Simulation summary

* CsNiH in Cmcm: r²SCAN density 4.589 g/cm3, average nearest-neighbor distance ⟨d$_{NN}$⟩ 2.099 Å, a-axis lattice constant 6.105 Å, length of lattice vector c 4.713 Å, Cs-site bond length averaged over the 6 nearest neighbours 3.212 Å
* ScPt$_2$Al$_3$ in P6/mmm: r²SCAN V/N 17 Å3/atom
* MgTa$_2$Sn in P4/mmm, on the lattice of MgZr2Sn: LDA DOS near E$_F$ (about ±0.2 eV) 0.542 states/eV per atom, mean magnitude of the group velocity on the Fermi surface 4.086 10⁵ m/s
* NaGaI4 in I-4: MACE-MPA-0 (machine-learned potential) V/N 50 Å3/atom